- 6-atom iridium nucleus on clean TiN(111) (Ti-terminated), lowest-energy flat-lying configuration: DFT-PBEsol (remark: the slab's magnetism may be an artefact) shortest intracluster Ir–Ir distance 2.72 Å, shortest bond length to surface Ti 2.40 Å, Bader net charge on the supported cluster (positive = electron-deficient) -5.30 e, net spin magnetization of the cluster by Hirshfeld partitioning 0.0 μ_B, E_adh, frozen free-cluster reference (positive = bound) 29.98 eV
- Ir_3 on Si(111) terminated with 1 ML CH3, counted as one CH3 per top Si atom, lowest-energy non-flat-lying structure: r²SCAN+rVV10 shortest intracluster Ir–Ir distance 2.35 Å, shortest bond length to surface H 1.81 Å, Bader net charge on the supported cluster (positive = electron-deficient) -0.05 e, net spin magnetization of the cluster by Hirshfeld partitioning 3.0 μ_B, E_adh, frozen free-cluster reference (positive = bound) 1.54 eV
- Ir_5 on ML 1T-PtSe2, lowest-energy flat-lying configuration: r²SCAN+rVV10 shortest intracluster Ir–Ir distance 2.39 Å, shortest bond length to surface Se 2.29 Å, Bader net charge on the supported cluster (positive = electron-deficient) -0.05 e, net spin magnetization of the cluster by Hirshfeld partitioning 2.9 μ_B, E_adh, frozen free-cluster reference (positive = bound) 5.31 eV